Simulation summary

Au2HfGa (space group I4/mmm, No. 139) was studied in r²SCAN, where its width of hyperbolic range equals 0.00 eV and its mean interband ε2 from 800 to 2500 nm equals 35.

PdZnInGa (space group Cm, No. 8) was studied in r²SCAN, where its width of hyperbolic range equals 0.00 eV and its mean interband ε2 from 800 to 2500 nm equals 32.

Within r²SCAN, Y2PtSi (space group Amm2, No. 38) is found to have a width of hyperbolic range of 0.03 eV and a mean interband ε2 from 800 to 2500 nm of 30.

Within r2SCAN+rVV10, Ba4IrI2Br (space group P2/m) is found to have a width of hyperbolic range of 0.53 eV and a mean interband ε2 from 800 to 2500 nm of 3.5.

Within r²SCAN, Au2Zn8Sn (space group C2/m) is found to have a width of hyperbolic range of 0.00 eV and a mean interband ε2 from 800 to 2500 nm of 74.

La2Pd5Ga4 (space group Fmmm, No. 69) was studied in r²SCAN, where its width of hyperbolic range equals 0.00 eV and its mean interband ε2 from 800 to 2500 nm equals 42.

Within r²SCAN, Zn5Al (space group Cmmm, No. 65) is found to have a width of hyperbolic range of 0.00 eV and a mean interband ε2 from 800 to 2500 nm of 26.

Sc5Cu4Ga (space group P4/mmm, No. 123) was studied in r²SCAN, where its width of hyperbolic range equals 0.00 eV and its mean interband ε2 from 800 to 2500 nm equals 21.

Within r²SCAN, Ta3Nb2Ir (space group Cmmm) is found to have a width of hyperbolic range of 0.00 eV and a mean interband ε2 from 800 to 2500 nm of 55.

Ba3Ag2Zn3 (space group Cmcm, No. 63) was studied in r²SCAN, where its width of hyperbolic range equals 0.00 eV and its mean interband ε2 from 800 to 2500 nm equals 42.

Within r²SCAN, YNi4Zn2 (space group I4/mmm) is found to have a width of hyperbolic range of 0.00 eV and a mean interband ε2 from 800 to 2500 nm of 45.

HoCo2Si2 (space group I4/mmm, No. 139) was studied in r²SCAN, where its width of hyperbolic range equals 0.00 eV and its mean interband ε2 from 800 to 2500 nm equals 32.

Au4GaSn (space group Cmc21) was studied in r²SCAN, where its width of hyperbolic range equals 0.00 eV and its mean interband ε2 from 800 to 2500 nm equals 73.

Within r2SCAN+rVV10, La6SiSb2Se3 (space group C2/m, No. 12) is found to have a width of hyperbolic range of 0.00 eV and a mean interband ε2 from 800 to 2500 nm of 3.1.

Rh2AgB (space group R-3m, No. 166) was studied in r²SCAN, where its width of hyperbolic range equals 0.00 eV and its mean interband ε2 from 800 to 2500 nm equals 28.

LaCu2GaAl (space group P4/nmm, No. 129) was studied in r²SCAN, where its width of hyperbolic range equals 0.00 eV and its mean interband ε2 from 800 to 2500 nm equals 34.

Within r²SCAN, VCoB2 (space group Pnma) is found to have a width of hyperbolic range of 0.00 eV and a mean interband ε2 from 800 to 2500 nm of 56.

Nb2Au (space group I4/mmm, No. 139) was studied in r²SCAN, where its width of hyperbolic range equals 0.00 eV and its mean interband ε2 from 800 to 2500 nm equals 42.

Ag4ZnGa2 (space group Immm) was studied in r²SCAN, where its width of hyperbolic range equals 0.00 eV and its mean interband ε2 from 800 to 2500 nm equals 55.

Within r²SCAN, PdAu2Zn6 (space group C2/m, No. 12) is found to have a width of hyperbolic range of 0.00 eV and a mean interband ε2 from 800 to 2500 nm of 34.

Ta6CrPt (space group I4/mmm, No. 139) was studied in r²SCAN, where its width of hyperbolic range equals 0.00 eV and its mean interband ε2 from 800 to 2500 nm equals 55.

Mg5Ag2Ga2 (space group C2/m) was studied in r²SCAN, where its width of hyperbolic range equals 0.00 eV and its mean interband ε2 from 800 to 2500 nm equals 57.

Within r²SCAN, BaMg6Si2 (space group P4/mmm) is found to have a width of hyperbolic range of 0.00 eV and a mean interband ε2 from 800 to 2500 nm of 30.

Within r²SCAN, Zn17Al2 (space group R-3m) is found to have a width of hyperbolic range of 0.00 eV and a mean interband ε2 from 800 to 2500 nm of 90.